Q: What does r²SCAN+rVV10//rev-vdW-DF2 give for the dissociation of adsorbed Al(N(CH3)2)3 into adsorbed Al(N(CH3)2)2 and N(CH3)2 on Al/Sc-terminated Al3Sc(111) (remark: this method puts whole depositions too far uphill)?
A: The surface reaction energy ΔE, each adsorbate in its own cell is 0.04 eV.

Task: estimate the HSE06-D3(BJ)//r²SCAN+rVV10 result for the reaction [C4H10O3P]* + Ru(tmm)(CO)3 → [C4H10O3P]Ru(tmm)(CO)2* + CO (Ru(tmm)(CO)3 = tricarbonyl(trimethylenemethane)ruthenium) at a full inhibitor layer of butylphosphonic acid (bound by BuPO3H2 + H* → PC4H10O3* + H2; 5.1 per nm²), less one molecule per cell, on Si(100)-(2×1):H with one H per dimer atom (supercell area of 1.18 nm²) (remark: not checked against measurements).
Answer: E(adsorbed products) − E(separated reactants) 1.95 eV and energy of the separated products relative to the separated reactants 1.55 eV

Q: What does rev-vdW-DF2 give for the reaction MoO(PhEt)* → MoO* + PhEt* on Mo(111) (PhEt: ethylbenzene) (remark: this method puts whole depositions too far uphill)?
A: The surface reaction energy ΔE, each adsorbate in its own cell is 0.32 eV.

Q: What does r²SCAN+rVV10//rev-vdW-DF2 give for the step in which adsorbed CH3C(O)CHCHCHCH and adsorbed O react to give adsorbed CH3C(O)CHCCHCH and adsorbed OH on Ir(111) (remark: not checked against measurements)?
A: The surface reaction energy ΔE, each adsorbate in its own cell is -0.13 eV.

Q: What does PBE0-D3(BJ) on r²SCAN+rVV10 geometries give for the reaction Si-N + H2O → Si-OH + H-N of one molecule with one Si-N bond in H-containing amorphous SiBCN (8 at.% H, simulated as Si28B24N54C8H10) (min. found across such bonds) (remark: the same calculation in r2SCAN+rVV10 missed its lab check on reaction energies; the glass is a bond-switching model; this glass's gap and easiest reactions may be those of defects)?
A: The energy of reaction from the separated gas molecule and glass, negative when energetically favored is -3.14 eV.

Q: What does optB88-vdW//r²SCAN+rVV10 give for the reaction O-H* + MoCl5 → O-MoCl4* + HCl at a full inhibitor layer of tris(dimethylamino)(methyl)silane (bound by SiMe(NMe2)3 + H* → SiC5H15N2* + C2H7N; 1.4 per nm²) on amorphous SiO2 surface with an OH density of 4.1 nm⁻² (supercell area of 1.45 nm²) (remark: not checked against measurements; one patch of a glass that a learned potential made; the slab has a lower form)?
A: The energy of the separated products relative to the separated reactants is -0.36 eV.

Q: What does r²SCAN+rVV10 give for the reaction OctPO3H2 → C8H18O3P* + H* (by O-H scission; OctPO3H2 = octylphosphonic acid) on amorphous Al2O3 with 7.2 OH per nm² (2.22 nm² cell) (remark: not checked against measurements; one patch of a glass that a learned potential made; other bonds change too; the slab has a lower form)?
A: The reaction energy from the separated reactants to the adsorbed products, with the surface annealed is -2.74 eV.

Q: What does rev-vdW-DF2 give for the surface reaction CH3CH_ads → CH2CH_ads + H_ads on single-crystal Rh(211) (remark: not checked against measurements)?
A: The surface reaction energy ΔE, each adsorbate in its own cell is -0.23 eV.

Q: What does rev-vdW-DF2 give for the reaction SiH2N(CH3)2* → SiHN(CH3)2* + H* on W(110) (remark: not checked against measurements)?
A: The surface reaction energy ΔE, each adsorbate in its own cell is -0.33 eV.

Task: estimate the r²SCAN+rVV10//rev-vdW-DF2 result for CHCCHCHCC* decomposition to CHCCH* + CHCC* on an Si-terminated PtSi(011) slab with axes labelled so that b < a < c (remark: not checked against measurements).
Answer: surface reaction energy ΔE, each adsorbate in its own cell 0.76 eV

Task: estimate the rev-vdW-DF2//r²SCAN+rVV10 result for the reaction WF6 → WF5* + F* at a full inhibitor layer of acetylacetone (enol) (bound by Hacac → C5H7O2* + ½ H2; 3.4 per nm²), less one molecule per cell, on clean (100) surface of TiN (supercell area of 1.78 nm²) (remark: not checked against measurements).
Answer: E(adsorbed products) − E(separated reactants) -2.93 eV

Q: What does RPBE//rev-vdW-DF2 give for the reaction C2H5* → CH3CH* + H* on Cu(111) (remark: not checked against measurements)?
A: The surface reaction energy ΔE, each adsorbate in its own cell is 0.73 eV.

Q: What does rev-vdW-DF2 give for SiCl(ads) + H(ads) → HCl(ads) + Si(ads) on Si-terminated tetragonal MoSi2(112) (remark: not checked against measurements; the surface itself rearranges)?
A: The surface reaction energy ΔE, each adsorbate in its own cell is 1.16 eV.

Task: estimate the HSE06-D3(BJ)//r²SCAN+rVV10 result for the reaction HfCl4 → HfCl3* + Cl* at a full inhibitor layer of aniline (bound by aniline + OH* → C6H6N* + H2O; 4.3 per nm²) on amorphous InGaZnO4 surface with an OH density of 6.9 nm⁻² (supercell area of 1.16 nm²) (remark: not checked against measurements; one patch of a glass that a learned potential made; the slab has a lower form).
Answer: E(adsorbed products) − E(separated reactants) 0.17 eV

Task: estimate the r²SCAN+rVV10//rev-vdW-DF2 result for the reaction CH2C(CH)OH* → CH2C(CH)O* + H* on Ru(10-11) (remark: not checked against measurements).
Answer: surface reaction energy ΔE, each adsorbate in its own cell -0.50 eV

Q: What does optB88-vdW//rev-vdW-DF2 give for the reaction Si3H8* → SiH3SiH2SiH2* + H* on Si-terminated CoSi2(111) (remark: not checked against measurements; an adsorbed state has a lower form, perhaps behind a barrier; a pose with a barely broken bond is lower)?
A: The surface reaction energy ΔE, each adsorbate in its own cell is -0.84 eV.

Q: What does optB88-vdW//rev-vdW-DF2 give for the surface reaction Al(C2H5)3Br* + TiBr3* → Al(C2H5)2Br* + Ti(C2H5)Br3* on the Al-terminated γ-TiAl(110) surface (remark: this method puts whole depositions too far uphill)?
A: The surface reaction energy ΔE, each adsorbate in its own cell is -0.61 eV.

Q: What does rev-vdW-DF2 on r²SCAN+rVV10 geometries give for the reaction Ta-O + H2 → Ta-H + H-O of one molecule with one Ta-O bond in Ta2O5 (amorphous) (attack at the Ta of one TaO6 unit, 1.95 Å bond taken as typical, leaving O shared by 2 Ta with a bridging angle of 145°) (remark: the same calculation in r2SCAN+rVV10 missed its lab check on reaction energies; a learned potential made the glass; other bonds change too; the search is unsure in glasses with a metal; reducing the cations instead may be far more favourable; the attacked bond doesn't fully break)?
A: The energy of reaction from the separated gas molecule and glass, negative when energetically favored is 1.40 eV.

Q: What does RPBE//rev-vdW-DF2 give for *AlF2I → *AlFI + *F on the Al/Ir-terminated IrAl(110) facet (remark: this method puts whole depositions too far uphill; a pose with a barely broken bond is lower)?
A: The surface reaction energy ΔE, each adsorbate in its own cell is 0.83 eV.

Q: What does rev-vdW-DF2 give for Mo(OH)Cl4_ads → MoOCl4_ads + H_ads on silicon-terminated Mo3Si(110) (remark: this method puts whole depositions too far uphill)?
A: The surface reaction energy ΔE, each adsorbate in its own cell is 0.01 eV.

Task: estimate the r²SCAN+rVV10//rev-vdW-DF2 result for the reaction AlClI2* → AlI2* + Cl* on Al-terminated Al3Ta(110) (remark: this method puts whole depositions too far uphill).
Answer: surface reaction energy ΔE, each adsorbate in its own cell 0.46 eV

Q: What does RPBE//r²SCAN+rVV10 give for the reaction N-H* + MoF6 → N-MoF5* + HF (first ligand exchange) on β-Si3N4(0001) with 6.0 NH2 and 6.0 NH per nm² (1.50 nm² cell) (remark: not checked against measurements; other bonds change too)?
A: The overall reaction energy, from separated reactants to separated products is -0.34 eV, the reaction energy excluding product desorption (separated reactants to adsorbed products) is 0.21 eV and the desorption energy of the volatile product is -0.55 eV.

Q: What does optB88-vdW//rev-vdW-DF2 give for dissociation of adsorbed CH2CNH into adsorbed CH2CN and an adsorbed H atom on Si-terminated IrSi(011) (axes b < a < c) (remark: not checked against measurements)?
A: The surface reaction energy ΔE, each adsorbate in its own cell is 0.36 eV.

Q: What does rev-vdW-DF2 give for the reaction cyclo[CH2CH2CH2CH2CH2]* → cyclo[CH2CH2CH2CH2CH]* + H* on Mo/N-terminated β-Mo2N(001) (remark: not checked against measurements)?
A: The surface reaction energy ΔE, each adsorbate in its own cell is -0.21 eV.